First-principles data

At the PBEsol level, the (11-20) face of ZrNbN₂ (P-6m2) (t_film = 7.6 Å) shows an E_surf of 2.72 J/m^2.
At the PBEsol level, the (11-20) surface of delafossite PdCoO2 (R-3m) (8.6 Å film) (remark: doubtful: it includes the strain energy of another functional's geometry) shows an E_surf of 1.77 J/m^2.
According to LDA, the (110) surface of HfSiO4 (F-43m) (8.8 Å film) (remark: doubtful: it includes the strain energy of another functional's geometry) has an E_surf of 1.67 J/m^2.
According to PBEsol, the (100) surface of KNi2Se2 (I4/mmm) (7.8 Å film) has an E_surf of 0.43 J/m^2.
At the SevenNet-l3i5 (machine-learned potential) level, the (100) surface of ZrTiSi2 (Pmn21) (7.4 Å film) shows an E_surf of 1.81 J/m^2.
At the r2SCAN level, the (010) surface of CaZn3O4 (Amm2) (7.8 Å film) (remark: doubtful: the cell's symmetry or starting geometry may have kept it from a lower structure) shows an E_surf of 2.51 J/m^2.
At the revPBE level, the (11-20) face of w-boron nitride (P6₃mc) (t_film = 6.4 Å) (remark: doubtful: it includes the strain energy of another functional's geometry) shows an E_surf of 2.00 J/m^2.
According to PET-MAD-S 1.6+D3(BJ) (machine-learned potential), the (11-20) surface of GaAlP2 (P3m1) (7.7 Å film) has an E_surf of 1.02 J/m^2.